Simulation summary

r²SCAN + SOC + Boltzmann transport with a constant mean free path run on lutetium platinum germanide LuPtGe [Pnma, no. 62], at the r2SCAN equilibrium geometry, lattice constants ordered b < a < c (remark: the same calculation in r2SCAN missed its lab check; so anisotropic that a polycrystal's value can lie far from the mean) finished: ordinary RH at 295 K (H ∥ a, low-field limit, negative if electron-like) = 3.27 ×10⁻¹⁰ m³/C, weak-field ordinary Hall coefficient at 295 K with the magnetic field along the b axis = 1.63 ×10⁻¹⁰ m³/C, initial slope dρ_H/dB of the ordinary Hall resistivity at 295 K for B ∥ c (negative if electron-like) = 2.26 ×10⁻¹⁰ m³/C, direction-averaged ordinary low-field Hall coefficient RH at 295 K (negative for electrons) = 2.39 ×10⁻¹⁰ m³/C
LAK + Boltzmann transport with a constant relaxation time run on lutetium osmium silicide LuOs₂Si₂ [I4/mmm, no. 139], after r2SCAN structural relaxation (remark: the same calculation in r2SCAN missed its lab check on Hall coefficients for a constant mean free path) finished: ordinary RH at 295 K (H ∥ a, low-field limit, negative if electron-like) = 1.61 ×10⁻¹⁰ m³/C, initial slope dρ_H/dB of the ordinary Hall resistivity at 295 K for B ∥ c (negative if electron-like) = 3.13 ×10⁻¹⁰ m³/C, direction-averaged ordinary low-field Hall coefficient RH at 295 K (negative for electrons) = 2.12 ×10⁻¹⁰ m³/C
HSE06 + Boltzmann transport with a constant mean free path run on lanthanum ruthenium germanide LaRu₂Ge₂ [I4/mmm, no. 139], after r2SCAN structural relaxation (remark: the same calculation in r2SCAN missed its lab check; so anisotropic that a polycrystal's value can lie far from the mean) finished: ordinary RH at 295 K (H ∥ a, low-field limit, negative if electron-like) = 2.76 ×10⁻¹⁰ m³/C, initial slope dρ_H/dB of the ordinary Hall resistivity at 295 K for B ∥ c (negative if electron-like) = 1.34 ×10⁻¹⁰ m³/C, direction-averaged ordinary low-field Hall coefficient RH at 295 K (negative for electrons) = 2.29 ×10⁻¹⁰ m³/C
r²SCAN + SOC + Boltzmann transport with a constant relaxation time run on rhodium silicide Rh₂Si [Pnma, no. 62], at the r2SCAN equilibrium geometry, lattice constants ordered b < a < c (remark: the same calculation in r2SCAN missed its lab check on Hall coefficients for a constant mean free path) finished: ordinary RH at 295 K (H ∥ a, low-field limit, negative if electron-like) = 0.374 ×10⁻¹⁰ m³/C, weak-field ordinary Hall coefficient at 295 K with the magnetic field along the b axis = -3.38 ×10⁻¹⁰ m³/C, initial slope dρ_H/dB of the ordinary Hall resistivity at 295 K for B ∥ c (negative if electron-like) = -2.82 ×10⁻¹⁰ m³/C, direction-averaged ordinary low-field Hall coefficient RH at 295 K (negative for electrons) = -1.94 ×10⁻¹⁰ m³/C
PBEsol + Boltzmann transport with a constant mean free path run on lutetium platinum phosphide LuPtP [P6̄m2, no. 187], after r2SCAN structural relaxation (remark: the same calculation in r2SCAN missed its lab check; the lattice has imaginary phonons at 295 K in one or more functionals; a component's sign depends on the scattering that is assumed) finished: ordinary RH at 295 K (H ∥ a, low-field limit, negative if electron-like) = 0.009 ×10⁻¹⁰ m³/C, initial slope dρ_H/dB of the ordinary Hall resistivity at 295 K for B ∥ c (negative if electron-like) = 9.40 ×10⁻¹⁰ m³/C, direction-averaged ordinary low-field Hall coefficient RH at 295 K (negative for electrons) = 3.14 ×10⁻¹⁰ m³/C
r²SCAN + Boltzmann transport with a constant relaxation time run on strontium aluminum silicide SrAl₂Si₂ [P3̄m1, no. 164], after r2SCAN structural relaxation (remark: this method missed its lab check on Hall coefficients for a constant mean free path; the mean Hall coefficient's sign depends on the scattering that is assumed; so anisotropic that a polycrystal's value can lie far from the mean) finished: ordinary RH at 295 K (H ∥ a, low-field limit, negative if electron-like) = -6.90 ×10⁻¹⁰ m³/C, initial slope dρ_H/dB of the ordinary Hall resistivity at 295 K for B ∥ c (negative if electron-like) = 14.3 ×10⁻¹⁰ m³/C, direction-averaged ordinary low-field Hall coefficient RH at 295 K (negative for electrons) = 0.186 ×10⁻¹⁰ m³/C
r²SCAN + SOC + Boltzmann transport with a constant mean free path run on YGaI [P-3m1], r2SCAN structure (remark: the same calculation in r2SCAN missed its lab check; without dispersion, so weakly bound layers or chains may lie too far apart; so anisotropic that a polycrystal's value can lie far from the mean) finished: ordinary RH at 295 K (H ∥ a, low-field limit, negative if electron-like) = 57.9 ×10⁻¹⁰ m³/C, initial slope dρ_H/dB of the ordinary Hall resistivity at 295 K for B ∥ c (negative if electron-like) = -74.4 ×10⁻¹⁰ m³/C, direction-averaged ordinary low-field Hall coefficient RH at 295 K (negative for electrons) = 13.8 ×10⁻¹⁰ m³/C
r²SCAN + SOC + Boltzmann transport with a constant mean free path run on lanthanum ruthenium iodide La₃RuI₃ [P2₁/m, no. 11], at the r2SCAN equilibrium geometry, lattice constants ordered b < a < c (remark: the same calculation in r2SCAN missed its lab check; without dispersion, so weakly bound layers or chains may lie too far apart; its Fermi surface is small, so slight doping could change this greatly; it has a gap, or nearly one, in some functional, so may be no metal; so anisotropic that a polycrystal's value can lie far from the mean) finished: direction-averaged ordinary low-field Hall coefficient RH at 295 K (negative for electrons) = 402 ×10⁻¹⁰ m³/C
PBEsol + Boltzmann transport with a constant relaxation time run on intermetallic MoSn₂ [P6₂22, no. 180], after r2SCAN structural relaxation (remark: the same calculation in r2SCAN missed its lab check on Hall coefficients for a constant mean free path; so anisotropic that a polycrystal's value can lie far from the mean) finished: ordinary RH at 295 K (H ∥ a, low-field limit, negative if electron-like) = 13.6 ×10⁻¹⁰ m³/C, initial slope dρ_H/dB of the ordinary Hall resistivity at 295 K for B ∥ c (negative if electron-like) = -6.60 ×10⁻¹⁰ m³/C, direction-averaged ordinary low-field Hall coefficient RH at 295 K (negative for electrons) = 6.87 ×10⁻¹⁰ m³/C
r²SCAN + SOC + Boltzmann transport with a constant relaxation time run on lanthanum ruthenium silicide LaRuSi₃ [I4mm, no. 107], after r2SCAN structural relaxation (remark: the same calculation in r2SCAN missed its lab check on Hall coefficients for a constant mean free path) finished: ordinary RH at 295 K (H ∥ a, low-field limit, negative if electron-like) = 1.20 ×10⁻¹⁰ m³/C, initial slope dρ_H/dB of the ordinary Hall resistivity at 295 K for B ∥ c (negative if electron-like) = 1.69 ×10⁻¹⁰ m³/C, direction-averaged ordinary low-field Hall coefficient RH at 295 K (negative for electrons) = 1.36 ×10⁻¹⁰ m³/C
r²SCAN + SOC + Boltzmann transport with a constant relaxation time run on La₃Ni₂B₂N₃ [I4/mmm, no. 139], after r2SCAN structural relaxation (remark: the same calculation in r2SCAN missed its lab check on Hall coefficients for a constant mean free path; so anisotropic that a polycrystal's value can lie far from the mean) finished: ordinary RH at 295 K (H ∥ a, low-field limit, negative if electron-like) = -5.14 ×10⁻¹⁰ m³/C, initial slope dρ_H/dB of the ordinary Hall resistivity at 295 K for B ∥ c (negative if electron-like) = -1.58 ×10⁻¹⁰ m³/C, direction-averaged ordinary low-field Hall coefficient RH at 295 K (negative for electrons) = -3.96 ×10⁻¹⁰ m³/C
PBEsol + Boltzmann transport with a constant relaxation time run on intermetallic Nb₃Be₂ [P4/mbm, no. 127], after r2SCAN structural relaxation (remark: the same calculation in r2SCAN missed its lab check on Hall coefficients for a constant mean free path) finished: ordinary RH at 295 K (H ∥ a, low-field limit, negative if electron-like) = 1.52 ×10⁻¹⁰ m³/C, initial slope dρ_H/dB of the ordinary Hall resistivity at 295 K for B ∥ c (negative if electron-like) = 2.24 ×10⁻¹⁰ m³/C, direction-averaged ordinary low-field Hall coefficient RH at 295 K (negative for electrons) = 1.76 ×10⁻¹⁰ m³/C
r²SCAN + Boltzmann transport with a constant relaxation time run on lutetium nickel phosphide Lu₂Ni₁₂P₇ [P6̄, no. 174], after r2SCAN structural relaxation (remark: this method missed its lab check on Hall coefficients for a constant mean free path; a component's sign depends on the scattering that is assumed; so anisotropic that a polycrystal's value can lie far from the mean) finished: ordinary RH at 295 K (H ∥ a, low-field limit, negative if electron-like) = 0.196 ×10⁻¹⁰ m³/C, initial slope dρ_H/dB of the ordinary Hall resistivity at 295 K for B ∥ c (negative if electron-like) = 4.28 ×10⁻¹⁰ m³/C, direction-averaged ordinary low-field Hall coefficient RH at 295 K (negative for electrons) = 1.56 ×10⁻¹⁰ m³/C
r²SCAN + SOC + Boltzmann transport with a constant mean free path run on zirconium cobalt germanide ZrCo₆Ge₆ [P6/mmm, no. 191], after r2SCAN structural relaxation (remark: the same calculation in r2SCAN missed its lab check; so anisotropic that a polycrystal's value can lie far from the mean) finished: ordinary RH at 295 K (H ∥ a, low-field limit, negative if electron-like) = 0.557 ×10⁻¹⁰ m³/C, initial slope dρ_H/dB of the ordinary Hall resistivity at 295 K for B ∥ c (negative if electron-like) = 5.55 ×10⁻¹⁰ m³/C, direction-averaged ordinary low-field Hall coefficient RH at 295 K (negative for electrons) = 2.22 ×10⁻¹⁰ m³/C
LAK + Boltzmann transport with a constant relaxation time run on intermetallic Ca₃Tl₅ [Cmcm, no. 63], at the r2SCAN equilibrium geometry, lattice constants ordered b < a < c (remark: the same calculation in r2SCAN missed its lab check on Hall coefficients for a constant mean free path; a component's sign depends on the scattering that is assumed) finished: ordinary RH at 295 K (H ∥ a, low-field limit, negative if electron-like) = -5.38 ×10⁻¹⁰ m³/C, weak-field ordinary Hall coefficient at 295 K with the magnetic field along the b axis = 3.69 ×10⁻¹⁰ m³/C, initial slope dρ_H/dB of the ordinary Hall resistivity at 295 K for B ∥ c (negative if electron-like) = -2.58 ×10⁻¹⁰ m³/C, direction-averaged ordinary low-field Hall coefficient RH at 295 K (negative for electrons) = -1.42 ×10⁻¹⁰ m³/C
r²SCAN + Boltzmann transport with a constant mean free path run on intermetallic Lu₅NiPb₃ [P6₃/mcm, no. 193], after r2SCAN structural relaxation (remark: this method missed its lab check) finished: ordinary RH at 295 K (H ∥ a, low-field limit, negative if electron-like) = -6.08 ×10⁻¹⁰ m³/C, initial slope dρ_H/dB of the ordinary Hall resistivity at 295 K for B ∥ c (negative if electron-like) = -0.678 ×10⁻¹⁰ m³/C, direction-averaged ordinary low-field Hall coefficient RH at 295 K (negative for electrons) = -4.28 ×10⁻¹⁰ m³/C
r²SCAN + SOC + Boltzmann transport with a constant relaxation time run on niobium phosphide Nb₇P₄ [C2/m, no. 12], r2SCAN-optimized geometry with lattice parameters b < c < a (remark: the same calculation in r2SCAN missed its lab check on Hall coefficients for a constant mean free path) finished: direction-averaged ordinary low-field Hall coefficient RH at 295 K (negative for electrons) = -4.56 ×10⁻¹⁰ m³/C
LAK + Boltzmann transport with a constant relaxation time run on intermetallic YPdSn [Pnma, no. 62], at the r2SCAN equilibrium geometry, lattice constants ordered b < a < c (remark: the same calculation in r2SCAN missed its lab check on Hall coefficients for a constant mean free path; a component's sign depends on the scattering that is assumed) finished: ordinary RH at 295 K (H ∥ a, low-field limit, negative if electron-like) = 8.44 ×10⁻¹⁰ m³/C, weak-field ordinary Hall coefficient at 295 K with the magnetic field along the b axis = 0.416 ×10⁻¹⁰ m³/C, initial slope dρ_H/dB of the ordinary Hall resistivity at 295 K for B ∥ c (negative if electron-like) = 3.79 ×10⁻¹⁰ m³/C, direction-averaged ordinary low-field Hall coefficient RH at 295 K (negative for electrons) = 4.21 ×10⁻¹⁰ m³/C
r²SCAN + Boltzmann transport with a constant mean free path run on LaAu2Si2 [I4/mmm], r2SCAN structure (remark: this method missed its lab check) finished: ordinary RH at 295 K (H ∥ a, low-field limit, negative if electron-like) = 4.16 ×10⁻¹⁰ m³/C, initial slope dρ_H/dB of the ordinary Hall resistivity at 295 K for B ∥ c (negative if electron-like) = 1.90 ×10⁻¹⁰ m³/C, direction-averaged ordinary low-field Hall coefficient RH at 295 K (negative for electrons) = 3.41 ×10⁻¹⁰ m³/C
RPBE + Boltzmann transport with electron-phonon scattering run on rock-salt scandium antimonide [Fm3̄m, no. 225] (remark: the same calculation in r2SCAN missed its lab check on Hall coefficients for a constant mean free path; without dispersion, so weakly bound layers or chains may lie too far apart) finished: ordinary low-field Hall coefficient RH at 295 K (negative for electrons) = 4.66 ×10⁻¹⁰ m³/C, phonon-limited Hall mobility μH at 295 K = 25 cm² V⁻¹ s⁻¹
LAK + Boltzmann transport with a constant relaxation time run on magnesium cobalt germanide MgCo₆Ge₆ [P6/mmm, no. 191], after r2SCAN structural relaxation (remark: the same calculation in r2SCAN missed its lab check on Hall coefficients for a constant mean free path; so anisotropic that a polycrystal's value can lie far from the mean) finished: ordinary RH at 295 K (H ∥ a, low-field limit, negative if electron-like) = 2.20 ×10⁻¹⁰ m³/C, initial slope dρ_H/dB of the ordinary Hall resistivity at 295 K for B ∥ c (negative if electron-like) = -10.1 ×10⁻¹⁰ m³/C, direction-averaged ordinary low-field Hall coefficient RH at 295 K (negative for electrons) = -1.88 ×10⁻¹⁰ m³/C
r²SCAN + SOC + Boltzmann transport with a constant mean free path run on NaAu2 [Fd-3m], r2SCAN structure (remark: the same calculation in r2SCAN missed its lab check) finished: ordinary low-field Hall coefficient RH at 295 K (negative for electrons) = -1.66 ×10⁻¹⁰ m³/C
LAK + Boltzmann transport with a constant relaxation time run on LuHCl [R3̄m, no. 166], after r2SCAN structural relaxation (remark: the same calculation in r2SCAN missed its lab check on Hall coefficients for a constant mean free path; without dispersion, so weakly bound layers or chains may lie too far apart; a component's sign depends on the scattering that is assumed; so anisotropic that a polycrystal's value can lie far from the mean) finished: ordinary RH at 295 K (H ∥ a, low-field limit, negative if electron-like) = -40.9 ×10⁻¹⁰ m³/C, initial slope dρ_H/dB of the ordinary Hall resistivity at 295 K for B ∥ c (negative if electron-like) = 64.2 ×10⁻¹⁰ m³/C, direction-averaged ordinary low-field Hall coefficient RH at 295 K (negative for electrons) = -5.84 ×10⁻¹⁰ m³/C
r²SCAN + SOC + Boltzmann transport with a constant mean free path run on intermetallic Al₆Re [Cmcm, no. 63], at the r2SCAN equilibrium geometry, lattice constants ordered b < a < c (remark: the same calculation in r2SCAN missed its lab check; the mean Hall coefficient's sign depends on the scattering that is assumed; so anisotropic that a polycrystal's value can lie far from the mean) finished: ordinary RH at 295 K (H ∥ a, low-field limit, negative if electron-like) = 0.649 ×10⁻¹⁰ m³/C, weak-field ordinary Hall coefficient at 295 K with the magnetic field along the b axis = -1.50 ×10⁻¹⁰ m³/C, initial slope dρ_H/dB of the ordinary Hall resistivity at 295 K for B ∥ c (negative if electron-like) = 1.18 ×10⁻¹⁰ m³/C, direction-averaged ordinary low-field Hall coefficient RH at 295 K (negative for electrons) = 0.108 ×10⁻¹⁰ m³/C